Simulation summary

lanthanum palladium phosphide (LaPdP) (P6₃/mmc, #194), (10-12) surface plane; RPBE; ΔE_H (RPBE) -0.50 eV